DFT results

Al_Ge (4-fold site) in Ge2Si3C3Sn2 in P3m1 (25% Al substitution) was studied in PBEsol, where its density of states N(E) averaged over approximately EF ± 0.4 eV equals 0.121 states/eV per atom.
In2Te2S in Cm was studied in PBE, where its density of states N(E) averaged over approximately EF ± 0.4 eV equals 0.131 states/eV per atom and its ΔH_mix relative to In2Te3 (Imm2) and In2S3 (Imm2) equals 26.63 meV/atom.
V_P[0] in Cd2SrPSb in P3m1 (30-atom simulation cell) was studied in PBEsol, where its density of states N(E) averaged over approximately EF ± 0.4 eV equals 0.151 states/eV per atom.
Within optB88-vdW, Ga_Si (site 5 of 5) in Si5C3Ge2 in Cm (6.67% Ga substitution) is found to have a density of states N(E) averaged over approximately EF ± 0.4 eV of 0.129 states/eV per atom.
Sb_Ge in BC8 germanium (6.25% Sb substitution) was studied in PBEsol, where its density of states N(E) averaged over approximately EF ± 0.4 eV equals 0.316 states/eV per atom.
Au substituting for Ir in hcp Ir in P63/mmc (1 in 36) was studied in PBEsol, where its density of states N(E) averaged over approximately EF ± 0.4 eV equals 1.184 states/eV per atom.
Zr_Hf[0] in ordered Hf0.5Zr0.5C in R-3m (28-atom simulation cell) was studied in WC (remark: doubtful), where its density of states N(E) averaged over approximately EF ± 0.4 eV equals 0.145 states/eV per atom.
Pt_Cu in L10 CuNi (1 out of 16) was studied in PBE (remark: doubtful), where its density of states N(E) averaged over approximately EF ± 0.4 eV equals 1.155 states/eV per atom, its spin polarization around the Fermi energy equals -19.86 % and its net spin magnetization integrated over the cell equals 2.9 μ_B.
GeCSi3 in Cm was studied in AM05, where its density of states N(E) averaged over approximately EF ± 0.4 eV equals 0.086 states/eV per atom.
Within TPSS, ZrFe6SiGe5 in P-6m2 is found to have a density of states N(E) averaged over approximately EF ± 0.4 eV of 0.894 states/eV per atom, a spin polarization around the Fermi energy of -33.86 % and a maximum local spin moment of 1.461 μ_B.
Within LDA, Ca_La (next to 8 La, 2 Pb and 2 Sn) in SnPbLa6 in P4/mmm (16.7% Ca substitution) is found to have a density of states N(E) averaged over approximately EF ± 0.4 eV of 1.246 states/eV per atom.
O_N (next to 4 Ti and 2 Zr) in TiZrN in Cmmm (1 out of 8) was studied in PBE, where its density of states N(E) averaged over approximately EF ± 0.4 eV equals 0.564 states/eV per atom.
AuGa2 in Fm-3m was studied in PBEsol (remark: doubtful), where its density of states N(E) averaged over approximately EF ± 0.4 eV equals 0.284 states/eV per atom.
Fe3Co2Ni in Cmmm was studied in PBEsol, where its density of states N(E) averaged over approximately EF ± 0.4 eV equals 0.932 states/eV per atom, its spin polarization around the Fermi energy equals -66.42 % and its maximum local spin moment equals 2.787 μ_B.
Within r2SCAN, Te_Cl in TiOHCl in Pmm2 (25% Te substitution) is found to have a density of states N(E) averaged over approximately EF ± 0.4 eV of 0.287 states/eV per atom, a spin polarization around the Fermi energy of 64.83 %, a net spin magnetization integrated over the cell of 6.322 μ_B and a maximum local spin moment of 1.350 μ_B.
ordered Ta0.5Nb0.5Al3 in C2/m was studied in LDA (VWN), where its density of states N(E) averaged over approximately EF ± 0.4 eV equals 0.166 states/eV per atom.
Within PBEsol, V_Fe[0] in FeCo in Cmmm (32-atom simulation cell) is found to have a density of states N(E) averaged over approximately EF ± 0.4 eV of 0.904 states/eV per atom, a spin polarization around the Fermi energy of -60.65 %, a net spin magnetization integrated over the cell of 67.28 μ_B and a maximum local spin moment of 2.682 μ_B.
Within r2SCAN, C_B in Sc3BIn in R-3m (1 out of 7) (remark: doubtful) is found to have a density of states N(E) averaged over approximately EF ± 0.4 eV of 0.646 states/eV per atom.
Within GFN1-xTB (tight binding), As_Se in WNbS3Se in P3m1 (11.1% As substitution) is found to have a density of states N(E) averaged over approximately EF ± 0.4 eV of 0.629 states/eV per atom.
Zr substituting for Hf in Hf2Pd in I4/mmm (25% Zr) was studied in PW91, where its density of states N(E) averaged over approximately EF ± 0.4 eV equals 0.692 states/eV per atom.
Mo_Ru[0] (site 2 of 2) in ordered W0.5Mo0.5Ru3 in P-6m2 (24-atom simulation cell) was studied in PBE, where its density of states N(E) averaged over approximately EF ± 0.4 eV equals 0.909 states/eV per atom.
A neutral Cu vacancy in AlCu in P4/mmm (32-atom cell) was studied in r2SCAN, where its density of states N(E) averaged over approximately EF ± 0.4 eV equals 0.268 states/eV per atom.
Ta_Ti in NbTiGe2 in Cmmm (12.5% Ta substitution) was studied in r2SCAN, where its density of states N(E) averaged over approximately EF ± 0.4 eV equals 0.500 states/eV per atom.
Within r2SCAN, ZnCuS4 in P2_1/c is found to have a density of states N(E) averaged over approximately EF ± 0.4 eV of 0.335 states/eV per atom.